Computed values

According to r²SCAN, a (010) thin film of Fe1 O6 Sr2 Ta1 (about 11 Å thick, with S for the outermost O) has an electron affinity of 6.11 eV. At the PET-OMAD-S (machine-learned potential) level, hexagonal Al3 Ca3 Ge2 Pd1 (P-62m) shows a bulk modulus of 70 GPa. At the v2-sregTM level, orthorhombic In1 Zn3 (Cmcm) shows a density of states within about 0.2 eV of the Fermi level of 0.278 states/eV per atom. According to HSE06, the (100) surface of RaAgPoF (P4/nmm) (7.0 Å film) has a calculated smallest direct gap of 1.212 eV. At the r2SCAN+rVV10 level, monoclinic tellurium dioxide (C2/c) shows a lattice constant a of 7.238 Å, a lattice constant b of 4.927 Å and a lattice constant c of 5.255 Å. At the r²SCAN level, an orthorhombic Pt1 Ti1(010) slab (Pnma) (8.9 Å film) shows a density of states within about 0.2 eV of the Fermi level of 1.145 states/eV per atom. At the PBEsol level, a hexagonal cobalt(11-20) slab (P6/mmm) (9.7 Å film) shows a mean distance to the nearest neighbour of 2.295 Å, a distance between the film's outermost nuclei of 7.840 Å and a shortest distance between two atoms of 2.224 Å. At the PBEsol level, monoclinic Co6 Fe1 Ga3 (P2_1/m) shows a longitudinal speed of sound in a polycrystal of 5.772 km/s, a transverse speed of sound in a polycrystal of 2.896 km/s and an elastic Debye temperature of 431.9 K. At the HSE06 level, a tetragonal Ba1 Pt2 Y1(110) slab (P4/mmm) (7.5 Å film) (remark: doubtful: it includes the strain energy of another functional's geometry) shows a surface energy of 0.70 J/m2. At the SevenNet-0 (machine-learned potential) level, a neutral gallium-on-copper antisite in tetragonal Cu1 Ga3 Pd4 Y2 (P-4m2) (40-atom cell, from the pure elements) shows a formation energy of -0.74 eV. At the HSE12s level, a tetragonal indium phosphide(100) slab (P4_2/mnm) (10.8 Å film) shows a calculated smallest direct gap of 1.866 eV. When bulk InP (sphalerite, F-43m) is measured, the band gap is 1.35 eV (at Γ). According to PBEsol, a neutral native antimony interstitial in trigonal Al3 As4 Ga3 Sb2 (P3m1) (48-atom cell) has a largest shift of a host atom of 1.685 Å. According to HSE06, a neutral titanium vacancy (next to 6 Au, 6 Ti and 2 Zr) in tetragonal ordered Zr0.25Ti0.75Au (P4mm) (32-atom cell) has a density of states within about 0.4 eV of the Fermi level of 0.501 states/eV per atom. At the N12-SX level, a 2D form of trigonal H2 I1 La1 (P-3m1) (1 layer) shows a calculated band gap of 3.11 eV. At the r²SCAN level, Sc2NiIn2Sn4 (Cmmm) shows a lattice constant a of 4.251 Å, a lattice constant b of 21.97 Å, a lattice constant c of 4.275 Å, a density of 7.096 g/cm³, a mean distance to the nearest neighbour of 2.816 Å and a shortest distance between two atoms of 2.658 Å. According to HISS+SOC, a cubic In2 Ir1 Rh1(110) slab (Fm-3m) (11.3 Å film) has a density of states within about 0.2 eV of the Fermi level of 0.332 states/eV per atom. At the optPBE-vdW level, a neutral Au vacancy (site 3 of 3) in Au5Ag6Cu (Immm) (36-atom cell) shows a density of states within about 0.4 eV of the Fermi level of 0.274 states/eV per atom. At the vdW-DF2 level, a neutral magnesium-on-beryllium antisite in tetragonal As4 Be1 Mg1 Si2 (I-4) (64-atom cell, from the pure elements) (remark: doubtful: it includes the strain energy of another functional's geometry) shows a formation energy of -0.08 eV. At the r²SCAN level, selenium-site antimony (6-fold site) in orthorhombic Cs1 Cu1 Se3 Zr1 (Cmcm) (1 in 18) shows a lattice constant a of 3.915 Å, a lattice constant b of 16.29 Å, a lattice constant c of 10.29 Å, a mean distance from the doped site to its nearest neighbour of 2.538 Å and a change in volume per atom of 1.068 %. At the HSE06 level, tungsten-site iron in tetragonal tungsten trioxide (P4/nmm) (25% Fe) shows a calculated widest gap near the Fermi level of 0.506 eV, a calculated gap between filled and empty levels of 0.506 eV, a net spin moment of the cell of 4 μB and a largest spin moment on one atom of 1.883 μB. When undoped WO3 (phase not stated) is measured, the band gap is 2.8 eV (orthorhombic). At the r2SCAN+rVV10 level, silicon-site cadmium in 1T-silicon ditelluride (1 in 9) shows a lattice constant a of 3.795 Å, a mean distance from the doped site to its 6 nearest neighbours of 2.892 Å and a change in volume per atom of 1.501 %. At the r²SCAN level, the (10-11) surface of Y4SeS2 (R-3m) (6.6 Å film) shows a work function of 3.41 eV. According to optPBE-vdW, triclinic Br4 Cl2 Ir1 Li2 (P-1) has a volume of 24.1 Å³/atom. According to HSE06, a monoclinic Ir1 Te6 V2(110) slab (C2/m) (7.7 Å film) has a calculated band gap of 0.00 eV.